| Compound | Symmetry | System | Method | Result |
|---|---|---|---|---|
| CoNi2Si6 | Immm, #71 | -2.4% biaxial strain parallel to (001) | DFT (LDA) | lattice constant a 3.669 Å; unit-cell edge length b 5.194 Å; lattice parameter c 11.47 Å; density 5.238 g/cm^3; ⟨dNN⟩ 2.262 Å; minimum first-shell coordination distance d_min of Ni 2.265 Å |
| TaNbCo6 | P-6m2 | -1.2% biaxial strain in the (0001) plane | DFT-PBEsol | lattice constant a 5.047 Å; lattice parameter c 4.136 Å; density 11.42 g/cm^3; ⟨dNN⟩ 2.433 Å; minimum first-shell coordination distance d_min of Nb 2.525 Å; longest Nb bond length in the first coordination shell 2.569 Å |
| In5P2As2Sb | I-4m2, #119 | - | DFT (LDA) | lattice constant a 4.275 Å; lattice parameter c 30.14 Å; density 5.473 g/cm^3; ⟨dNN⟩ 2.593 Å |
| NbWMo3 | Fmm2, #42 | +2% biaxial strain parallel to (001) | DFT-PBEsol | lattice constant a 3.221 Å; unit-cell edge length b 4.561 Å; lattice parameter c 21.94 Å; density 11.63 g/cm^3; ⟨dNN⟩ 2.704 Å; minimum first-shell coordination distance d_min of Mo 2.686 Å |
| ZrSn3S3Se5 | Pm, #6 | - | PBE+D3(BJ) | lattice constant a 6.561 Å; unit-cell edge length b 3.749 Å; lattice parameter c 11.92 Å; density 5.317 g/cm^3; ⟨dNN⟩ 2.625 Å; conventional-cell β 90.98 deg |
| NbVO5 | Cm, #8 | +1.5% biaxial strain parallel to (001) | DFT-PBEsol | lattice constant a 12.46 Å; unit-cell edge length b 3.755 Å; lattice parameter c 3.945 Å; density 4.027 g/cm^3; ⟨dNN⟩ 1.775 Å; longest O bond length in the first coordination shell 2.149 Å |
| Mn2VPb2O8 | P21/m, #11 | - | PBE+U | lattice constant a 7.373 Å; unit-cell edge length b 6.624 Å; lattice parameter c 9.190 Å; conventional-cell β 112.9 deg |
| ScBN2 | Cm | - | DFT-PBEsol | lattice constant a 24.11 Å; unit-cell edge length b 2.807 Å; lattice parameter c 4.470 Å; density 3.684 g/cm^3; ⟨dNN⟩ 1.705 Å; conventional-cell β 92.74 deg |